formula; system; method; remark; result
Y–O bond cleavage in Y(OH)F(H2O)-OY(OH)2(H2O) (a cluster model of Y2O3) by HF in aqueous solution; +3 explicit H₂O, c(etchant) = 1 mol/L, metal first coordinates the entering group, alternative to the most favorable path found; r2SCAN-D4/SMD//B3LYP-D4; "this method missed its lab check; the metal has fewer neighbors than in many solids, so may react far more easily than its film; the metal may hold too few waters; ωB97M-V's barriers on metals are below measured ones; forms with a further bridge, which can be much lower, were left out"; free energy of activation ΔG_act (25 °C, max. rise from reactants or any prior minimum) 46.4 kJ mol⁻¹
aqueous Si–N bond cleavage by H3PO4 at a SiF-NH corner site of the Si4(NH)6 cage model of silicon nitride (other corners H-terminated); 3 extra explicit H2O, [etchant] = 1 M, associative pathway; LC-ωPBE-D3(BJ)/SMD//B3LYP-D4; "this method missed its lab check; ωB97M-V's Si-N barriers are far below those from measured etch rates"; "free energy of activation ΔG_act (25 °C, max. rise from reactants or any prior minimum) 21.0 kJ mol⁻¹; log10 of the per-bond transition state theory rate in s⁻¹ at 25 °C in 1 M etchant 9.1"
Ge wet-etch step modeled by Ge-Ge cleavage of the GeH2(GeH3)-GeH3 cluster with H3PO4 in water; plus 3 explicit H2O, etchant conc. 1 M, proceeding directly with no adduct on a path other than the lowest found; LC-ωPBE-D3(BJ)/SMD//B3LYP-D4; "this method missed its lab check; ωB97M-V's barriers for Ge and SiGe are far above those from measured etch rates"; free energy of activation ΔG_act (25 °C, max. rise from reactants or any prior minimum) 179.3 kJ mol⁻¹
acid hydrolysis of the Sn–N bond by aqueous H3O⁺ in the Sn(OH)3-NHSn(OH)3 cluster model of an oxidized tin nitride surface; microsolvated by 3 additional H2O, c(etchant) = 1 mol/L, bond hydrolysis; PBE0-D3(BJ)/SMD//B3LYP-D4; "this method missed its lab check; rough, as its top isn't a saddle; the metal has fewer neighbors than in many solids, so may react far more easily than its film; the metal may hold too few waters; ωB97M-V's barriers on metals are below measured ones; forms with a further bridge, which can be much lower, were left out"; "free energy of activation ΔG_act (25 °C, max. rise from reactants or any prior minimum) 52.6 kJ mol⁻¹; log10 of the per-bond transition state theory rate in s⁻¹ at 25 °C in 1 M etchant 3.6"
the aqueous cleavage of the Si-O bond of Si(OH)3-OH by acetic acid; 3 further explicit waters, etchant at 1 mol/L, associative path; ωB97M-V/SMD//B3LYP-D4; this method missed its lab check; "free energy of activation ΔG_act (25 °C, max. rise from reactants or any prior minimum) 68.9 kJ mol⁻¹; log10 of the per-bond transition state theory rate in s⁻¹ at 25 °C in 1 M etchant 0.7; log k_2 (Eyring, per bond, k_2 in M⁻¹ s⁻¹, 25 °C, infinite dilution) 0.7"
Hf-N cleavage by aqueous HF2⁻ etchant on surface-oxidized Hf nitride (surface cluster model Hf(OH)3-NH2); 3 additional explicit H₂O, etchant at 1 mol L⁻¹, path starting with binding of the new group at the metal center; PBE0-D3(BJ)/SMD//B3LYP-D4; "this method missed its lab check; the metal has fewer neighbors than in many solids, so may react far more easily than its film; the metal may hold too few waters; ωB97M-V's barriers on metals are below measured ones"; "free energy of activation ΔG_act (25 °C, max. rise from reactants or any prior minimum) 50.8 kJ mol⁻¹; log10 of the per-bond transition state theory rate in s⁻¹ at 25 °C in 1 M etchant 3.9"
ethylenediamine-assisted hydrolysis of the Si–N bond in the silicon nitride cluster model SiF3-N(SiH3)2 in aqueous solution; 3 extra explicit H2O, [etchant] = 1 M, associative pathway; ωB97M-V/SMD//B3LYP-D4; "this method missed its lab check; ωB97M-V's Si-N barriers are far below those from measured etch rates"; "free energy of activation ΔG_act (25 °C, max. rise from reactants or any prior minimum) 46.9 kJ mol⁻¹; log10 of the per-bond transition state theory rate in s⁻¹ at 25 °C in 1 M etchant 4.6"
H3PO4-assisted hydrolysis of the Si–O bond in the SiO2 cluster model Si(OH)3-OSiF3 in aqueous solution; 3 extra explicit H2O, [etchant] = 1 M, associative pathway; ωB97M-V/SMD//B3LYP-D4; this method missed its lab check; "free energy of activation ΔG_act (25 °C, max. rise from reactants or any prior minimum) 78.6 kJ mol⁻¹; log10 of the per-bond transition state theory rate in s⁻¹ at 25 °C in 1 M etchant -1.0; log k_2 (Eyring, per bond, k_2 in M⁻¹ s⁻¹, 25 °C, infinite dilution) -1.0"
water-induced Si–F bond rupture facilitated by HF in Si(OSiH3)2(OH)–F (a cluster mimicking fluorinated SiO2) under aqueous conditions; 3 extra explicit H2O, [etchant] = 1 M, associative pathway; ωB97M-V/SMD//B3LYP-D4; this method missed its lab check; "free energy of activation ΔG_act (25 °C, max. rise from reactants or any prior minimum) 75.7 kJ mol⁻¹; log10 of the per-bond transition state theory rate in s⁻¹ at 25 °C in 1 M etchant -0.5; log k_2 (Eyring, per bond, k_2 in M⁻¹ s⁻¹, 25 °C, infinite dilution) -0.5"
aqueous cleavage of the Si-O bond of SiH-O at a corner of the cage Si4O6, whose other corners bear H (a cluster model of hydrogen silsesquioxane) by water; in pure water, 3 extra waters treated explicitly, associative pathway other than the most favorable one found; r2SCAN-D4/SMD//B3LYP-D4; "this method missed its lab check; rough, as a constrained structure stands in for a saddle"; free energy of activation ΔG_act (25 °C, max. rise from reactants or any prior minimum) 47.5 kJ mol⁻¹
Ge–H bond scission by HF2⁻(aq) in the GeH(GeH3)2-H cluster model of germanium; no further explicit waters, etchant at 1 mol/L, direct path with no adduct; PBE0-D3(BJ)/SMD//B3LYP-D4; "this method missed its lab check; with so few waters the separated reactants lie too high, so the etchant seems too reactive; ωB97M-V's barriers for Ge and SiGe are far above those from measured etch rates"; "free energy of activation ΔG_act (25 °C, max. rise from reactants or any prior minimum) 124.6 kJ mol⁻¹; log10 of the per-bond transition state theory rate in s⁻¹ at 25 °C in 1 M etchant -9.0"
aqueous cleavage of the Si-Si bond of Si(SiH3)(CH3)(OH)-SiH3 (a cluster model of silicon with carbon) by OH⁻; 3 extra explicit H2O, [etchant] = 1 M, associative pathway; r2SCAN-D4/SMD//B3LYP-D4; "this method missed its lab check; B3LYP-D4 and ωB97M-V disagree, so the saddle may be misplaced"; "free energy of activation ΔG_act (25 °C, max. rise from reactants or any prior minimum) 64.7 kJ mol⁻¹; log10 of the per-bond transition state theory rate in s⁻¹ at 25 °C in 1 M etchant 1.5"
Ga–P bond cleavage in Ga(OH)2(H2O)-PH2 (a cluster model of GaP) by HF in aqueous solution; 2 additional explicit H₂O, etchant at 1 mol L⁻¹, path starting with binding of the new group at the metal center; r2SCAN-D4/SMD//B3LYP-D4; "this method missed its lab check; the metal has fewer neighbors than in many solids, so may react far more easily than its film; the metal may hold too few waters; ωB97M-V's barriers on metals are below measured ones"; "free energy of activation ΔG_act (25 °C, max. rise from reactants or any prior minimum) 54.0 kJ mol⁻¹; log10 of the per-bond transition state theory rate in s⁻¹ at 25 °C in 1 M etchant 3.3"
aqueous-phase reaction of the OH⁻ anion with the cyclic silicon nitride cluster Si(NH2)2NH(SiH2NH)2 that breaks the Si–N bond of Si(NH2)2-NH; 3 extra explicit H2O, [etchant] = 1 M, associative pathway; PBE0-D3(BJ)/SMD//B3LYP-D4; "this method missed its lab check; ωB97M-V's Si-N barriers are far below those from measured etch rates"; "free energy of activation ΔG_act (25 °C, max. rise from reactants or any prior minimum) 64.6 kJ mol⁻¹; log10 of the per-bond transition state theory rate in s⁻¹ at 25 °C in 1 M etchant 1.5"
aqueous cleavage of the Ge-N bond of Ge(OH)3-NHGeH3 (a cluster model of germanium oxynitride) by OH⁻; 3 extra explicit H2O, [etchant] = 1 M, associative pathway; PBE0-D3(BJ)/SMD//B3LYP-D4; this method missed its lab check; "free energy of activation ΔG_act (25 °C, max. rise from reactants or any prior minimum) 31.7 kJ mol⁻¹; log10 of the per-bond transition state theory rate in s⁻¹ at 25 °C in 1 M etchant 7.2"
attack of two HF molecules in water that cleaves the Si–O bond of Si(OSiH3)F2-OSiH3 (a molecular model of SiO2); 3 additional explicit water molecules, 1 M preassociated etchant, associative pathway; ωB97M-V/C-PCM//B3LYP-D4; this method missed its lab check; "free energy of activation ΔG_act (25 °C, max. rise from reactants or any prior minimum) 59.0 kJ mol⁻¹; log10 of the pseudo-first-order Eyring rate constant per bond in s⁻¹ at 25 °C and 1 mol/L preassociated etchant 2.5"
the aqueous cleavage of the Si-O bond of SiF3-OSiH3 (a cluster model of SiO2) by HO2⁻ (keeping its O-O bond); 3 further explicit waters, etchant at 1 mol/L, an alternative to the lowest path found, associative path; r2SCAN-D4/SMD//B3LYP-D4; "this method missed its lab check; rough, as a constrained structure stands in for a saddle"; free energy of activation ΔG_act (25 °C, max. rise from reactants or any prior minimum) 50.1 kJ mol⁻¹
OH⁻ attack on a SiH2(OH)-Ge(GeH3)3 cluster representing SiGe with Si–Ge bond rupture in aqueous medium; plus 3 explicit H2O, etchant conc. 1 M, proceeding directly with no adduct on a path other than the lowest found; r2SCAN-D4/SMD//B3LYP-D4; "this method missed its lab check; ωB97M-V's barriers for Ge and SiGe are far above those from measured etch rates"; free energy of activation ΔG_act (25 °C, max. rise from reactants or any prior minimum) 59.4 kJ mol⁻¹
the aqueous cleavage of the Ge-Si bond of Ge(OH)2F-SiH3 (a cluster model of SiGe) by HF; 3 further explicit waters, etchant at 1 mol/L, an alternative to the lowest path found, direct path with no adduct; ωB97M-V/C-PCM//B3LYP-D4; "this method missed its lab check; ωB97M-V's barriers for Ge and SiGe are far above those from measured etch rates"; free energy of activation ΔG_act (25 °C, max. rise from reactants or any prior minimum) 201.2 kJ mol⁻¹
acid hydrolysis of the Al–O bond in the Al2O3 cluster model Al(OH)2(H2O)-OAl(OH)2(H2O) by aqueous H3O⁺; microsolvated by 3 additional H2O, c(etchant) = 1 mol/L, bond hydrolysis; ωB97M-V/C-PCM//B3LYP-D4; "this method missed its lab check; the metal has fewer neighbors than in many solids, so may react far more easily than its film; the metal may hold too few waters; ωB97M-V's barriers on metals are below measured ones; forms with a further bridge, which can be much lower, were left out"; "free energy of activation ΔG_act (25 °C, max. rise from reactants or any prior minimum) 70.2 kJ mol⁻¹; log10 of the per-bond transition state theory rate in s⁻¹ at 25 °C in 1 M etchant 0.5"
aqueous cleavage of the Ti-N bond of Ti(NH2)3-NHTi(NH2)3 (a cluster model of a nitrogen-rich nitride of Ti) by HF; 3 additional explicit H₂O, etchant at 1 mol L⁻¹, path starting with binding of the new group at the metal center; ωB97M-V/SMD//B3LYP-D4; "this method missed its lab check; the metal has fewer neighbors than in many solids, so may react far more easily than its film; the metal may hold too few waters; ωB97M-V's barriers on metals are below measured ones; forms with a further bridge, which can be much lower, were left out"; "overall free-energy barrier ΔG‡ (25 °C, largest climb from the reactants or any earlier minimum, even an off-pathway one) 40.8 kJ mol⁻¹; log10 of the per-bond transition state theory rate in s⁻¹ at 25 °C in 1 M etchant 5.6"
aqueous cleavage of the Si-O bond of Si(OH)2-O in the ring Si(OH)2O(SiH2O)4 (a cluster model of SiO2) by OH⁻; 3 extra explicit H2O, [etchant] = 1 M, associative pathway; ωB97M-V/SMD//B3LYP-D4; this method missed its lab check; "free energy of activation ΔG_act (25 °C, max. rise from reactants or any prior minimum) 61.5 kJ mol⁻¹; log10 of the per-bond transition state theory rate in s⁻¹ at 25 °C in 1 M etchant 2.0; log k_2 (Eyring, per bond, k_2 in M⁻¹ s⁻¹, 25 °C, infinite dilution) 6.8"
H2F3⁻ attack on a Si(OSiH3)3-OH cluster representing SiO2 with Si–O bond rupture in aqueous medium; 3 extra explicit H2O, [etchant] = 1 M, associative pathway; ωB97M-V/C-PCM//B3LYP-D4; this method missed its lab check; "free energy of activation ΔG_act (25 °C, max. rise from reactants or any prior minimum) 59.0 kJ mol⁻¹; log10 of the per-bond transition state theory rate in s⁻¹ at 25 °C in 1 M etchant 2.5"
aqueous oxidation of the Si-H bond of Si(SiH3)(CH3)(OH)-H (a cluster model of silicon with carbon) by H2O2; with 3 extra water molecules treated explicitly, 1 mol L⁻¹ etchant, oxidation via a multistep mechanism; LC-ωPBE-D3(BJ)/SMD//B3LYP-D4; this method missed its lab check; "free energy of activation ΔG_act (25 °C, max. rise from reactants or any prior minimum) 131.0 kJ mol⁻¹; log10 of the per-bond transition state theory rate in s⁻¹ at 25 °C in 1 M etchant -10.1"